DFT results

## a rearranged form of bare β-Ga2O3(010), after adsorbing 7.3 HBr per nm², 1.37 nm² cell
r2SCAN+rVV10 results
remark: a rebuilt layer, which a real surface needn't reach; from a provisional projection
mean ICOHP of the intact back bonds to Ga before the modification (surface O bonded to 1 H of the added atoms): -5.55 eV
mean ICOHP of the intact back bonds to Ga after the modification (surface O bonded to 1 H of the added atoms): -5.19 eV

## Cl-covered GaAs(110) at a coverage of 13.3 Cl atoms/nm², starting from the clean surface, A = 1.35 nm² per surface cell
r2SCAN+rVV10 results
remark: a rebuilt layer, which a real surface needn't reach; from a provisional projection
mean ICOHP of the intact back bonds to Ga before the modification (surface As bonded to 1 Cl of the added atoms): -4.64 eV
mean ICOHP of the intact back bonds to Ga after the modification (surface As bonded to 1 Cl of the added atoms): -4.54 eV

## initially bare GaN(10-10) surface at HF coverage of 4.1 nm⁻², A = 0.99 nm² per surface cell
r2SCAN+rVV10 results
remark: from a provisional projection
mean ICOHP of the intact back bonds to Ga before the modification (surface N bonded to 1 H of the added atoms): -7.05 eV
mean ICOHP of the intact back bonds to Ga after the modification (surface N bonded to 1 H of the added atoms): -5.64 eV